When the reaction O-TaCl3(OH)* + H2O → O-TaCl2(OH)2* + HCl (co-reactant's ligand exchange; following O-H* + TaCl5 → O-TaCl4* + HCl and then O-TaCl4* + H2O → O-TaCl3(OH)* + HCl; the grafted Ta is bonded to one O and one OH of the surface) on α-cristobalite SiO2(101) with 4.9 single silanols per nm² (1.63 nm² cell) is calculated with HSE06-D3(BJ)//r2SCAN+rVV10 (remark: r2SCAN+rVV10 missed its lab check on barriers; no saddle was found), the E_a (from the adsorbed state) is 1.10 eV and the largest energy rise from any state to any later state along the reaction coordinate, including product desorption is 1.10 eV.